Formula	Space group	System	Method	Remark	Conduction band minimum below the vacuum level [eV]
β-TaNO	P21/c	(001) surface, 7.7 Å film	PBEsol	-	5.1
reidite (ZrSiO4)	-	(001) surface, 5.2 Å thick	PBEsol	-	3.2
ZnSe	-	(110) film, about 12 Å thick, with Te for the outermost Se	PBE+D3(BJ)	-	3.6
CdZn2S2Se	I-4m2	(100) surface, 4.0 Å film	PBEsol+D3(BJ)	-	3.6
orthorhombic MgGeN2 (100) surface	Pna2_1	11.0 Å thick	LDA	-	3.6
hexagonal La2O2S (11-20) surface	-	8.1 Å thick	optB86b-vdW	-	2.0
Ba2TiO4 (001) surface	I4/mmm	13.5 Å thick	PBEsol	-	1.5
BiAsO4	I41/a	(001) surface, 8.7 Å film	PBEsol	-	4.6
3R-WS2	R3m	2D slab, 1-layer	PBEsol	-	3.9
alpha-Li3N (10-10) surface	-	9.4 Å thick	r2SCAN	-	1.7
LaYO3	C2/m	(001) surface, 17.2 Å film	HSE06	-	1.1
Zn2NCl	P3m1	2D slab, 1-layer	LDA	doubtful	3.9